Simulation summary

1. Ir(CH₂CHCH₂)₂* dissociation into Ir(CH₂CHCH₂)* and CH₂CHCH₂* on Ir(111): rev-vdW-DF2 (remark: the saddle is mainly another motion than the bond's breaking) Ir–C distance in the transition state, breaking bond 2.11 Å, abs(ν_imag) at the TS, rigid slab 129 1/cm, total net Bader charge of the adsorbed species in the TS geometry -0.10 e, ZPE correction to the forward barrier -0.08 eV
2. Ir(CH₂CHCH)* → Ir* + CH₂CHCH* on the Si-terminated IrSi(011) surface (b < a < c): rev-vdW-DF2 (remark: the surface itself rearranges) Ir–C distance in the transition state, breaking bond 2.91 Å, abs(ν_imag) at the TS, rigid slab 115 1/cm, total net Bader charge of the adsorbed species in the TS geometry -2.04 e, ZPE correction to the forward barrier -0.05 eV
3. Ir(CH₃CH(CH₂)CH₃)(CO)₃* → Ir(CO)₃* + CH₃CH(CH₂)CH₃* on the Al/Ir-terminated IrAl(110) surface: rev-vdW-DF2 (remark: a lower path, on which other bonds change too, may exist) Ir–C distance in the transition state, breaking bond 2.64 Å, abs(ν_imag) at the TS, rigid slab 198 1/cm, total net Bader charge of the adsorbed species in the TS geometry -1.03 e, ZPE correction to the forward barrier -0.08 eV